Crystal, Space group, System, Theory, Remark, Result
AcCd2BiO6, R3, "-3.6% biaxial strain in the (0001) plane, other dimensions held", r2SCAN, doubtful, hole mass (harmonic mean over directions) 2.750 m_e
cubic double perovskite Ba2BiTaO6, -, under an applied pressure of 5 GPa, MVS, -, hole mass (harmonic mean over directions) 0.347 m_e
titanium cobalt phosphide TiCoP, F-43m, -, SCAN, doubtful, hole mass (harmonic mean over directions) 1.314 m_e
monoclinic indium tantalate, -, -, r2SCAN+rVV10, -, hole mass (harmonic mean over directions) 1.992 m_e
indium gallium nitride InGaN2, P-3m1, -, r2SCAN, -, hole mass (harmonic mean over directions) 0.629 m_e
Al4GeO4, Cmc21, -, PBEsol, doubtful, hole mass (harmonic mean over directions) 3.918 m_e
Ba2SiOSe3, P21/m, -, r2SCAN, doubtful, hole mass (harmonic mean over directions) 0.591 m_e
Rb2Ge3Te5, C2/m, -, HSE06, doubtful: the gap is so narrow that the bands may be inverted, hole mass (harmonic mean over directions) 0.537 m_e
silica, Cc, -, HLE17, doubtful, hole mass (harmonic mean over directions) 2.687 m_e
Nb3VO10, Pm, -, TASK, -, hole mass (harmonic mean over directions) 2.157 m_e
RbBrF2, R-3m, -, MGGAC, -, hole mass (harmonic mean over directions) 3.231 m_e
SnO, Pmn21, -0.5% biaxial strain in the (100) plane, r2SCAN+D3(BJ), -, hole mass (harmonic mean over directions) 0.725 m_e
silver zinc fluoride Ag3Zn2F7, I4/mmm, -, optB88-vdW, -, hole mass (harmonic mean over directions) 4.553 m_e
thoreaulite (Ta2SnO6), -, "(010) biaxial strain, ε = -1.5%", PBEsol, -, "hole mass (harmonic mean over directions) 0.977 m_e; energy relative to the unstrained cell 3.589 meV/atom; mean in-plane stress, positive in tension -2.985 GPa"
Li3ClI2, Imm2, -, r2SCAN, -, hole mass (harmonic mean over directions) 1.104 m_e
Sn2HfS4Se2, C2/m, -, HSE06+D3(BJ), doubtful, hole mass (harmonic mean over directions) 0.381 m_e
C26H16O2, P21/c, -, r2SCAN+D3(BJ)-ATM, -, hole mass (harmonic mean over directions) 1.988 m_e
calcite-type indium borate, -, "ε_[1-100] = -2%, uniaxial", GLLB-SC, -, hole mass (harmonic mean over directions) 1.595 m_e
tin titanium bromide SnTiBr6, C2/m, -, SCAN, doubtful, hole mass (harmonic mean over directions) 0.310 m_e
potassium pentasulfide, C2/m, -, PBEsol, -, hole mass (harmonic mean over directions) 0.560 m_e; shear modulus (Hill average) 12.39 GPa; Young's modulus (Hill average) 31.20 GPa; Poisson's ratio (Hill average) 0.259; longitudinal speed of sound in a polycrystal 4.028 km/s
monoclinic zirconium dioxide, -, -, mBJ, doubtful, hole mass (harmonic mean over directions) 2.658 m_e
B5AlN4P2, R3, -, LDA, -, hole mass (harmonic mean over directions) 0.875 m_e
C4H5N3O5, P-1, -, r2SCAN+D3(BJ), doubtful, hole mass (harmonic mean over directions) 3.474 m_e
C18H4F4N4S4, P-1, under an applied pressure of 3 GPa, rVV10, -, hole mass (harmonic mean over directions) 1.387 m_e
C2H4P4, Cc, at 3 GPa, r2SCAN+D3(BJ), -, hole mass (harmonic mean over directions) 1.108 m_e
Sn3Br4I2, P-3m1, "(0001) plane strained biaxially by +2%, remaining dimensions unchanged", r2SCAN+rVV10, -, "hole mass (harmonic mean over directions) 1.188 m_e; energy relative to the unstrained cell 3.520 meV/atom; mean in-plane stress, positive in tension 0.793 GPa"
YCuSn2S4, P2/m, -, r2SCAN, doubtful, hole mass (harmonic mean over directions) 0.415 m_e
Rb2InGaAs2O, Cm, under an applied pressure of 3 GPa, PBEsol, doubtful, hole mass (harmonic mean over directions) 0.365 m_e
lanthanum gold oxide LaAuO2, P2/c, -, optPBE-vdW, -, hole mass (harmonic mean over directions) 0.533 m_e
C24H14N2O2Se2, P21/c, -, PBEsol, doubtful, hole mass (harmonic mean over directions) 4.139 m_e
cadmium beryllium sulfide Cd3BeS4, R-3m, -, PBEsol, doubtful: the gap is so narrow that the bands may be inverted, hole mass (harmonic mean over directions) 0.478 m_e
C10H14O4Pt, P-1, under an applied pressure of 4 GPa, r2SCAN+D3(BJ), doubtful, hole mass (harmonic mean over directions) 1.472 m_e